{"formula": "triclinic Zr2Br5Cl3", "sg": "P1", "xc": "PBE+D3(BJ)", "cell volume per atom [A^3/atom]": 31}
{"formula": "Pt2Bi3Sb", "sg": "R-3", "xc": "GGA-PBEsol", "electronic density of states near the Fermi level (within about 0.4 eV) [states/eV per atom]": 0.326, "G_VRH [GPa]": 36.07, "Young's modulus (Voigt–Reuss–Hill average) [GPa]": 96.67, "stiffness matrix element C11 [GPa]": 143.0, "stiffness matrix element C12 [GPa]": 78.59, "stiffness matrix element C13 [GPa]": 80.23}
{"formula": "AlB5N6", "sg": "Cm", "case": "sheet, 2 layers", "xc": "rev-vdW-DF2", "remark": "doubtful", "E_vac − E_VBM [eV]": 5.8}
{"formula": "fluorite-type Al2Cu", "sg": "Fm-3m", "case": "neutral Al interstitial, 24-atom cell, Al-rich", "xc": "GGA-PBEsol", "remark": "doubtful", "formation energy E_f [eV]": 0.9}
{"formula": "vacancy-ordered double perovskite Rb2SnCl6", "sg": "Fm-3m", "xc": "GGA-PBEsol", "low-frequency dielectric constant": 8}
{"formula": "CuInSTe", "sg": "R3m", "case": "(11-20) surface, 4.2 Å film", "xc": "rSCAN", "electron affinity χ [eV]": 3.9}
{"formula": "hexagonal CdSe", "sg": "P63/mmc", "case": "(11-20) surface plane, film 4.1 angstroms in thickness", "xc": "GGA-PBE", "⟨dNN⟩ [Å]": 2.777, "film thickness t from the outermost nuclear positions [Å]": 2.692, "minimum interatomic distance [Å]": 2.777}
{"formula": "orthorhombic TiSnSe4", "sg": "Imma", "case": "(110) surface plane, film 7.8 angstroms in thickness", "xc": "GGA-PBEsol", "surface energy γ [J/m^2]": 0.3}
{"formula": "trigonal InGaBi2", "sg": "P3m1", "case": "(11-20) surface plane, film 9.4 angstroms in thickness", "xc": "GGA-PBE", "electron affinity χ [eV]": 3.9}
{"formula": "rhombohedral SnSi3", "sg": "R3m", "case": "B dopant on a Si site (BSi) (next to 3 Si and 1 Sn), 1-in-21 replacement", "xc": "vdW-DF2", "theoretical E_gap (HOMO-LUMO) [eV]": 0.000}
{"formula": "orthorhombic Sn2GeSiO8", "sg": "Imm2", "case": "In dopant on a Sn site (InSn) (site 1 of 2), 1-in-8 replacement", "xc": "GGA-PBEsol", "unit cell dimension a [Å]": 6.468, "unit cell dimension b [Å]": 6.469, "c [Å]": 6.014, "average bond length at the dopant site (6 nearest neighbors) [Å]": 2.101, "volume change per atom [%]": 0.717}
{"formula": "trigonal Hg3STe2", "sg": "P3m1", "case": "(11-20) surface plane, film 8.9 angstroms in thickness", "xc": "GGA-PBEsol", "remark": "doubtful: the cells may differ in a second way, such as a distortion that only some of them made, so their differences needn't come from the stated change", "surface energy γ [J/m^2]": 0.1}
{"formula": "tetragonal CeHfN2", "sg": "P4/mmm", "case": "(110) surface plane, film 4.8 angstroms in thickness", "xc": "GGA-PBEsol", "surface energy γ [J/m^2]": 1.1}
{"formula": "tetragonal RuPd2NiGe2", "sg": "P-4m2", "case": "(001) surface plane, film 6.5 angstroms in thickness", "xc": "DFT-LDA", "remark": "doubtful: it includes the strain energy of another functional's geometry", "surface energy γ [J/m^2]": 1.6}
{"formula": "W", "sg": "Im-3m", "case": "Mo substituting for W, 3.12% Mo", "xc": "DFT-LDA", "unit cell dimension a [Å]": 3.141, "average bond length at the dopant site (8 nearest neighbors) [Å]": 2.718, "volume change per atom [%]": -0.134}
{"formula": "wurtzite MgTe", "case": "(11-20) surface plane, film 6.8 angstroms in thickness", "experiment": "bulk MgTe (β, wurtzite, P63mc): band gap = 3.49 eV (direct)", "xc": "GGA-PBEsol", "theoretical energy gap [eV]": 2.7}
{"formula": "Pb4S3Te", "sg": "C2/m", "case": "(100) surface, 7.1 Å film", "xc": "MACE-MPA-0 (machine-learned potential)", "surface energy γ [J/m^2]": 0.5}
{"formula": "tetragonal Mg2SnSiN4", "sg": "I-4", "case": "(100) surface plane, film 4.7 angstroms in thickness", "xc": "GGA-PBE", "theoretical energy gap [eV]": 0.7}
{"formula": "trigonal Hf4SeS3Te4", "sg": "P3m1", "case": "ultrathin sheet, 2L", "xc": "PBE+D3(BJ)", "vacuum work function [eV]": 4.8}
{"formula": "Al2PAs", "sg": "Pm", "xc": "r²SCAN", "unit cell dimension a [Å]": 6.829, "unit cell dimension b [Å]": 3.943, "c [Å]": 9.661}
{"formula": "rhombohedral Al2NP", "sg": "R3m", "xc": "GGA-PBEsol", "stiffness matrix element C44 [GPa]": 45.67}
{"formula": "wilkmanite (Ni3Se4)", "case": "(110) surface plane, film 6.9 angstroms in thickness", "xc": "GGA-PBE", "vacuum work function [eV]": 5.0}
{"formula": "monoclinic MoSeTe", "sg": "P21/m", "xc": "PBE+D3(BJ)", "cell volume per atom [A^3/atom]": 22}
{"formula": "orthorhombic TaAlB4", "sg": "Pmmm", "case": "Pb dopant on an Al site (PbAl), 1-in-4 replacement", "xc": "GGA-PBE", "substitution energy [eV]": 5.6}